First-principles data

Ta3CN2 (space group #8), (010) face, 8.9 Å thick film; DFT (r2SCAN); γ_surf 3.07 J m⁻²
GeBi2Te4 (space group #160); PW91 (remark: doubtful); effective mass of electrons 0.13 m_0
In3GaSc2N6 (space group Cm); PET-OMAD-S (machine-learned potential); bulk elastic modulus 142 GPa
ruthenium, slab cut parallel to the (10-10) plane, around 7 angstroms thick, outermost ruthenium swapped out for nickel; DFT (PBEsol); DOS within ~0.2 eV of E_F 1.338 states/eV per atom
InGa2Al3P6 (space group Cm), Sn substituting for Ga, 1 in 6; PET-OMat-S (machine-learned potential); substitutional energy 1.03 eV
TiNbSi4 (space group #22), (110) face, 6.2 Å thick film; DFT (PBE); DOS within ~0.2 eV of E_F 0.608 states/eV per atom
KScO2 (space group #166), (11-20) face, 6.4 Å thick film; DFT-LDA; E_vac − E_VBM 4.28 eV
Ga2InP2As (space group Imm2), (010) surface, 18.0 Å film; HSE06@PBE; E_vac − E_VBM 5.38 eV